First-principles data

LAK ΔSCF on r²SCAN geometries predicts that an O atom (neighbours Zn at 1.92 Å (which has 4 O), In at 2.05 Å (5 O), In at 2.12 Å (5 O); 2.5 Å from the defect) at an O vacancy (charge +2; the missing O was bonded to 3 In and 1 Zn; nearest metals In at 2.3 Å, In at 2.5 Å, In at 2.6 Å, In at 2.8 Å and Zn at 2.9 Å) in In-Zn-O in the amorphous phase (In:Zn at. ratio 2:1) (remark: not checked against measurements; a learned potential made the glass; includes a lasting rearrangement of the glass; without the cell's charged background, about 0.2 eV higher per unit of positive charge) has a core-level O 1s binding-energy shift (relative to its element's mean in the defect-free film) of -0.30 eV.
r²SCAN ΔSCF predicts that an O atom (neighbours Ga at 1.84 Å (which has 4 O), In at 2.12 Å (3 O), Zn at 2.13 Å (4 O), In at 2.21 Å (6 O); 3.18 Å from the defect) at an O vacancy holding one H (charge -1; as H on metal; the missing O was bonded to 3 In; nearest metals In at 1.7 Å, In at 1.7 Å, In at 2.2 Å, Zn at 3.1 Å and Zn at 3.3 Å) in InGaZnO4 (amorphous, low density, 4.75 g/cm³) (remark: not checked against measurements; a learned potential made the glass; it may ionize in a larger cell; metals trap two of the electrons, and in HSE06 such forms are almost never as stable as charge +1; without the cell's charged background, about 0.2 eV higher per unit of positive charge) has a core-level O 1s binding-energy shift (relative to its element's mean in the defect-free film) of -0.53 eV.
r²SCAN ΔSCF gives an O atom (neighbours Ga at 1.83 Å (which has 4 O), Ga at 1.88 Å (5 O), Zn at 2.04 Å (5 O), Ga at 2.13 Å (5 O)) in amorphous Ga-Zn oxide (Ga:Zn = 5:1) (defect-free, quenched sample 6) (remark: not checked against measurements; a learned potential made the glass) a core-level O 1s binding-energy shift (relative to its element's mean in the defect-free film) of -0.02 eV.
HSE06 ΔSCF on r²SCAN geometries gives the complex formed by La substituting for Zr and Y substituting for Zr in HfZrO4 (Pc, monoclinic) (polar orthorhombic phase, Hf and Zr in alternate (001) planes, charge 0, atom: O with 1 O at 1.50 Å, 1 Zr at 2.20 Å, 1 Y at 2.32 Å and 1 Hf at 2.38 Å, 2.3 Å from the defect) (remark: such values missed their lab check) a core-level O 1s binding-energy shift (relative to the same site in the perfect crystal) of 3.17 eV and a core-level O 1s binding-energy shift (relative to the mean over O's sites in the perfect crystal) of 2.94 eV.
HSE06 ΔSCF on r²SCAN+rVV10 geometries gives a surface O atom (bonded to H and 3 La, and to Mo of the adsorbate; donating an H bond to Cl; 0.1 Å below the adsorbate-free surface's top heavy atom) beside intact adsorbed MoO2Cl2 on hydroxyl-covered hexagonal La2O3(0001) bearing 10.0 OH groups per square nanometer (adsorbed at an areal density of 0.83/nm²) (remark: its lab check passed, but had no case like this; one of several forms of this termination; the surface is metastable, as it has a lower form; partly dissociated, with a bond stretched by over 18%; the substrate's O line converged slowly; a bond of the surface opens; a little less sure, as it converged slowly) a core-level O 1s binding-energy shift (relative to the substrate's own line) of 2.53 eV.
HSE06 ΔSCF on r²SCAN+rVV10 geometries predicts that an O atom (in C5H7O2; bonded to C; accepting 2 H bonds from O) of reacted acetylacetone (enol) (split into C5H7O2 (on Ga) and H (on O)) on hydroxyl-covered β-Ga2O3(010) slab with 5.8 terminal and 5.8 bridging OH per nm² of surface (adsorbed at an areal density of 0.73/nm²) (remark: not checked against measurements; other products may be lower) has a core-level O 1s binding-energy shift (relative to O bonded to C in gaseous Hacac) of -0.40 eV.
r²SCAN ΔSCF on HSE06 geometries predicts that an O atom (bonded to 1 C at 1.30 Å and 1 In at 2.22 Å with an angle of 110°; bonded to the added C; 1.4 Å into the amorphous In3GaZn2O8 from the interface) at C on O's site with added H (charge +7; 0.6 Å into the amorphous In3GaZn2O8 from the interface) in a stack of amorphous Al2O3/amorphous In3GaZn2O8 heterostructure (remark: atoms' shifts narrowly missed their lab check; one small model of the interface; includes a wider rearrangement of the stack; an unsure alignment; atoms move off their sites) has a core-level O 1s binding-energy shift (relative to the same atom without the defect) of 2.44 eV.
HSE06 ΔSCF gives an O atom (bonded to 2 Si at 1.62 to 1.63 Å with an angle of 151°; 2.3 Å from the defect's centre; 0.3 Å into the amorphous Si4O5N2 from the interface) at interstitial H (charge +1; 1.3 Å into the Si from the interface) in a stack of Si4O5N2 film on the Si(001) substrate (remark: atoms' shifts narrowly missed their lab check; one small model of the interface) a core-level O 1s binding-energy shift (relative to the same atom without the defect) of 0.74 eV.
r²SCAN ΔSCF on HSE06 geometries predicts that an O atom (bonded to 1 O at 1.44 Å and 2 Hf at 2.23 to 2.25 Å; 2.8 Å from the defect's centre; 1.2 Å into the amorphous HfO2 from the interface) at In on Hf's site (charge +1; 0.6 Å into the amorphous HfO2 from the interface) in a stack of amorphous HfO2/amorphous InGaZn4O7 heterostructure (remark: atoms' shifts narrowly missed their lab check; one small model of the interface; includes a wider rearrangement of the stack) has a core-level O 1s binding-energy shift (relative to the mean line inside the amorphous HfO2 without the defect) of 2.17 eV.
r²SCAN ΔSCF on r²SCAN+rVV10 geometries predicts that an O atom (in C9H21O6Ti; bonded to C and Ti; accepting an H bond from O; one of 3 alike) of the adsorbed product of the step O-Ti(OiPr)3* + O3 → O-Ti(OiPr)2(OCMe2-OOOH)* (earlier: Ti(OiPr)4 binds at O-H and loses OiPr as iPrOH) on hydroxylated anatase TiO2 (001) facet with 4.7 singly coordinated OH groups per nm² (adsorbed at an areal density of 0.78/nm²) (remark: not checked against measurements; the real surface's full reconstruction is left out; the product may have lower forms) has a core-level O 1s binding-energy shift (relative to O bonded to C and Ti in gaseous Ti(OiPr)4) of -0.08 eV and an initial-state part of the O 1s shift (relative to O bonded to C and Ti in gaseous Ti(OiPr)4) of 1.00 eV.
PBEsol ΔSCF on HSE06 geometries gives an O atom (bonded to 2 Si at 1.62 to 1.69 Å with an angle of 140°; 3.4 Å from the defect's centre; 1.0 Å into the amorphous SiO2 from the Si/SiO2 interface at the channel's upper face) at a Si dangling bond (backed by three Si) (charge -1; 0.2 Å into the Si from the Si/SiO2 interface at the channel's upper face) in a stack of Hf0.5Zr0.5O2-on-SiO2 dielectric stack on the (001) surface of silicon (remark: atoms' shifts narrowly missed their lab check; one small model of the interface) a core-level O 1s binding-energy shift (relative to the mean line inside the amorphous SiO2 on the channel's upper face without the defect) of -1.12 eV, an initial-state part of the O 1s shift (relative to the mean line inside the amorphous SiO2 on the channel's upper face without the defect) of -0.36 eV and a final-state (screening) part of the O 1s shift (relative to the mean line inside the amorphous SiO2 on the channel's upper face without the defect) of -0.76 eV.
r²SCAN ΔSCF gives an O atom (neighbours Ga at 1.85 Å (which has 4 O), In at 2.08 Å (6 O), In at 2.16 Å (6 O)) in amorphous In-Ga oxide (In:Ga = 3:1) (defect-free, quenched sample 6) (remark: not checked against measurements; a learned potential made the glass) a core-level O 1s binding-energy shift (relative to its element's mean in the defect-free film) of 0.17 eV.
HSE06 ΔSCF gives an O atom (bonded to 3 Al at 1.78 to 1.83 Å; 2.5 Å from the defect's centre; 0.6 Å into the amorphous Al2O3 from the interface) at interstitial H (charge -1; 1.4 Å into the amorphous SiO2 from the interface) in a stack of amorphous Al2O3/amorphous SiO2 heterostructure (remark: atoms' shifts narrowly missed their lab check; one small model of the interface) a core-level O 1s binding-energy shift (relative to the same atom without the defect) of -0.93 eV.
HSE06 ΔSCF predicts that an O atom (bonded to 1 H at 0.97 Å and 2 In at 2.08 to 2.19 Å; bonded to the added H; 3.2 Å into the amorphous In2O3 from the interface) at an In vacancy with added 3 H (charge +2; 3.5 Å into the amorphous In2O3 from the interface) in a stack of amorphous HfO2 on amorphous In2O3 (remark: atoms' shifts narrowly missed their lab check; one small model of the interface; includes a wider rearrangement of the stack) has a core-level O 1s binding-energy shift (relative to the same atom without the defect) of 2.01 eV.
PBEsol ΔSCF on HSE06 geometries gives an O atom (bonded to 1 Ga at 1.98 Å and 3 Hf at 2.19 to 2.35 Å; 2.2 Å from the defect's centre; 1.4 Å into the amorphous HfO2 from the interface) at an O vacancy (charge +2; 2.0 Å into the amorphous HfO2 from the interface) in a stack of amorphous HfO2/amorphous InGa3Zn2O8 heterostructure (remark: atoms' shifts narrowly missed their lab check; one small model of the interface) a core-level O 1s binding-energy shift (relative to the mean line inside the amorphous HfO2 without the defect) of 1.06 eV, an initial-state part of the O 1s shift (relative to the mean line inside the amorphous HfO2 without the defect) of 1.15 eV and a final-state (screening) part of the O 1s shift (relative to the mean line inside the amorphous HfO2 without the defect) of -0.09 eV.
r²SCAN ΔSCF on r²SCAN+rVV10 geometries gives an O atom (in C4H10AlO4; bonded to C and Al; accepting 2 H bonds from O) of the adsorbed product of the step O-AlMe(OiPr)* + O3 → O-AlMe(OCMe2-OOOH)* (earlier: AlMe2(OiPr) monomer binds at O-H and loses Me as CH4) on hydroxylated alpha-phase Al2O3 (0001) with 15.3 × 10¹⁴ bridging OH groups per cm² (adsorbed at an areal density of 0.73/nm²) (remark: not checked against measurements; the product may have lower forms) a core-level O 1s binding-energy shift (relative to O bonded to C and Al in gaseous AlMe2(OiPr)) of -1.50 eV, an initial-state part of the O 1s shift (relative to O bonded to C and Al in gaseous AlMe2(OiPr)) of -0.63 eV and a final-state (screening) part of the O 1s shift (relative to O bonded to C and Al in gaseous AlMe2(OiPr)) of -0.87 eV.
PBEsol ΔSCF on r²SCAN+rVV10 geometries gives an O atom (bonded to C, and to Al of the surface; one of 2 alike) of intact adsorbed CO2 on adsorbate-free Al (111) facet (adsorbed at an areal density of 0.91/nm²) (remark: not checked against measurements; at best metastable, as a reacted form is lower) a core-level O 1s binding-energy shift (relative to O bonded to C in gaseous CO2, after adding the adsorbate-free surface's work function) of -6.07 eV.
LAK ΔSCF on r²SCAN geometries gives an O atom (neighbours Zn at 1.98 Å (which has 3 O), In at 2.09 Å (5 O), In at 2.18 Å (6 O), In at 2.18 Å (4 O); 2.59 Å from the defect) at an O vacancy holding one H (charge +1; as H on metal; the missing O was bonded to 2 In and 2 Zn; nearest metals Zn at 1.8 Å, In at 2.0 Å, In at 2.5 Å, Zn at 2.7 Å and In at 3.5 Å) in amorphous multicomponent oxide with In, Ga and Zn cations in a mole ratio of 2:1:3 (remark: not checked against measurements; a learned potential made the glass; without the cell's charged background, about 0.2 eV higher per unit of positive charge) a core-level O 1s binding-energy shift (relative to its element's mean in the defect-free film) of 0.06 eV.
HSE06 ΔSCF on r²SCAN+rVV10 geometries gives an O atom (in CHO2Ru; bonded to C and Ru; accepting an H bond from O; one of 2 alike) of the adsorbed product of the step O-Ru(C5H5)* + HCOOH → O-Ru(O2CH)* + CpH (earlier: RuCp2 binds at O-H and loses Cp as CpH) on α-cristobalite SiO2(101) with 4.9 single silanols per nm² (coverage 0.61 per nm²) (remark: not checked against measurements; the product may have lower forms) a core-level O 1s binding-energy shift (relative to O bonded to C in gaseous HCOOH) of -0.49 eV.
HSE06 ΔSCF on r²SCAN+rVV10 geometries gives an O atom (in C3H8AlO2; bonded to H and Al) of the adsorbed product of the step O-AlMe(OiPr)* + H2O → O-Al(OH)(OiPr)* + CH4 (earlier: AlMe2(OiPr) monomer binds at O-H and loses Me as CH4) on hydroxylated monoclinic HfO2(-111) surface (2.3 terminal OH/nm², 2.3 bridging OH/nm²) (adsorbed at an areal density of 0.76/nm²) (remark: not checked against measurements; the product may have lower forms) a core-level O 1s binding-energy shift (relative to O bonded to 2 H in gaseous H2O) of -2.97 eV.
HSE06 ΔSCF gives an O atom (bonded to 3 Al at 1.71 to 1.88 Å; 5.2 Å into the amorphous Al2O3 from the interface) in a stack of Al2O3 on gallium-terminated (001) GaSb (remark: atoms' shifts narrowly missed their lab check; one small model of the interface) a core-level O 1s binding-energy shift (relative to the mean line inside the amorphous Al2O3) of -0.64 eV.
r²SCAN ΔSCF gives an O atom (neighbours In at 2.08 Å (which has 5 O), In at 2.16 Å (5 O), In at 2.23 Å (5 O), In at 2.24 Å (4 O); 2.61 Å from the defect) at an O vacancy (charge 0; the missing O was bonded to 4 In; nearest metals In at 1.7 Å, In at 2.0 Å, In at 2.3 Å, In at 2.7 Å and In at 3.4 Å) in amorphous In2O3 (remark: not checked against measurements; a learned potential made the glass) a core-level O 1s binding-energy shift (relative to its element's mean in the defect-free film) of 0.54 eV.
HSE06 ΔSCF on r²SCAN geometries gives an O atom (neighbours In at 2.06 Å (which has 5 O), In at 2.10 Å (5 O), In at 2.17 Å (5 O); 2.54 Å from the defect) at an O vacancy (charge 0; the missing O was bonded to 3 In and 1 Ga; nearest metals Ga at 1.5 Å, In at 2.2 Å, In at 2.2 Å, In at 2.8 Å and In at 3.6 Å) in amorphous In-Ga-Zn oxide (In:Ga:Zn = 10:1:1) (remark: not checked against measurements; a learned potential made the glass; the structure isn't a minimum in HSE06; includes a lasting rearrangement of the glass) a core-level O 1s binding-energy shift (relative to its element's mean in the defect-free film) of -0.07 eV.
HSE06 ΔSCF on r²SCAN geometries predicts that an O atom (neighbours Ga at 1.96 Å (which has 5 O), In at 2.11 Å (6 O), In at 2.19 Å (6 O), In at 2.27 Å (5 O); 2.09 Å from the defect) at an O vacancy (charge 0; the missing O was bonded to 2 In and 2 Ga; nearest metals Ga at 1.3 Å, In at 1.9 Å, In at 2.2 Å, Ga at 2.6 Å and Ga at 3.6 Å) in In-Ga-O in the amorphous phase (In:Ga at. ratio 1:1) (remark: not checked against measurements; a learned potential made the glass) has a core-level O 1s binding-energy shift (relative to its element's mean in the defect-free film) of -0.28 eV.
r²SCAN ΔSCF on HSE06 geometries gives an O atom (bonded to 2 Ge at 1.75 Å with an angle of 123°; 3.7 Å from the defect's centre; 1.8 Å into the amorphous GeO2 from the interface) at a Ge dangling bond (backed by three Ge) (charge 0; spin moment 1 μB; at the interface) in a stack of (001)Ge/GeO2 structure (model no. 2) (remark: atoms' shifts narrowly missed their lab check; one small model of the interface; the mean of any spin-split line) a core-level O 1s binding-energy shift (relative to the same atom without the defect) of -0.13 eV.
r²SCAN ΔSCF on r²SCAN+rVV10 geometries predicts that an O atom (bonded to C and Si) of intact adsorbed SiPh(OMe)3 on adsorbate-free Mo (110) facet (adsorbed at an areal density of 0.65/nm²) (remark: not checked against measurements; the hole is probably overscreened in this small cell; a charge-transfer final state, so the main line may lie higher) has a core-level O 1s binding-energy shift (relative to O bonded to C and Si in gaseous SiPh(OMe)3, after adding the adsorbate-free surface's work function) of 0.02 eV and a final-state (screening) part of the O 1s shift (relative to O bonded to C and Si in gaseous SiPh(OMe)3, after adding the adsorbate-free surface's work function) of -1.67 eV.
LAK ΔSCF on r²SCAN geometries predicts that an O atom (of a hydroxyl; neighbours Ga at 1.85 Å (which has 4 O), In at 2.25 Å (4 O); H at 0.973 Å; 0.97 Å from the defect) at interstitial H (charge -1; as a hydroxyl; nearest metals Ga at 2.5 Å, Ga at 2.6 Å, In at 2.7 Å, In at 3.2 Å and Ga at 3.2 Å) in In-Ga-O in the amorphous phase (In:Ga at. ratio 1:2) (remark: a learned potential made the glass; metals trap two of the electrons, and in HSE06 such forms are almost never as stable as charge +1; without the cell's charged background, about 0.2 eV higher per unit of positive charge) has a core-level O 1s binding-energy shift (relative to its element's mean in the defect-free film) of 1.02 eV.
HSE06 ΔSCF on r²SCAN geometries predicts that Hf on Ge's site next to Si on Ge's site in α-quartz GeO2 (P3121) (charge 0, atom: O with 1 Si at 1.61 Å and 1 Hf at 1.94 Å, 1.6 Å from the defect) (remark: such values missed their lab check) has a core-level O 1s binding-energy shift (relative to the perfect crystal) of -0.66 eV.
PBEsol ΔSCF on r²SCAN geometries predicts that the complex formed by Ge substituting for Y and Ge substituting for Y in cubic Y2O3 (charge +2, on the Y site with 6 O at 2.25 to 2.33 Å, atom: O with 1 Ge at 1.79 Å and 2 Y at 2.40 to 2.42 Å, 1.8 Å from the defect) (remark: such values missed their lab check) has a core-level O 1s binding-energy shift (relative to the perfect crystal) of 1.04 eV.
r²SCAN ΔSCF gives an O atom (neighbours Zn at 1.92 Å (which has 4 O), Zn at 1.96 Å (4 O), Zn at 2.08 Å (3 O), In at 2.16 Å (6 O); 2.92 Å from the defect) at an O vacancy holding one H (charge -1; as H on metal; the missing O was bonded to 1 In, 1 Ga and 2 Zn; nearest metals Ga at 1.5 Å, Zn at 1.9 Å, In at 2.0 Å, Zn at 2.7 Å and Zn at 2.8 Å) in amorphous multicomponent oxide with In, Ga and Zn cations in a mole ratio of 5:1:6 (remark: not checked against measurements; a learned potential made the glass; it may ionize in a larger cell; metals trap two of the electrons, and in HSE06 such forms are almost never as stable as charge +1; without the cell's charged background, about 0.2 eV higher per unit of positive charge) a core-level O 1s binding-energy shift (relative to its element's mean in the defect-free film) of 0.37 eV.
HSE06 ΔSCF on r²SCAN geometries predicts that a hydroxyl's O at an O vacancy holding two H (charge +2) in Ga-Zn-O in the amorphous phase (Ga:Zn at. ratio 2:1) (remark: a learned potential made the glass; without the cell's charged background, about 0.2 eV higher per unit of positive charge; some sites include a lasting rearrangement of the glass) has a core-level O 1s binding-energy shift (relative to its element's mean in the defect-free film, mean over 8 sites) of 1.82 eV, a core-level O 1s binding-energy shift (relative to its element's mean in the defect-free film, lowest of 8 sites) of 0.66 eV and a core-level O 1s binding-energy shift (relative to its element's mean in the defect-free film, highest of 8 sites) of 2.22 eV.
HSE06 ΔSCF on r²SCAN geometries gives the O atom (of those within 4 Å) whose 1s level changes most at an O vacancy holding two H (charge 0) in amorphous Ga-Zn oxide (Ga:Zn = 1:2) (remark: not checked against measurements; a learned potential made the glass; some sites include a lasting rearrangement of the glass) a core-level O 1s binding-energy shift (relative to its element's mean in the defect-free film, mean over 7 sites) of -0.21 eV, a core-level O 1s binding-energy shift (relative to its element's mean in the defect-free film, lowest of 7 sites) of -1.24 eV, a core-level O 1s binding-energy shift (relative to its element's mean in the defect-free film, highest of 7 sites) of 0.25 eV and a scatter (1σ) of the core-level O 1s binding-energy shift (over 7 sites) of 0.52 eV.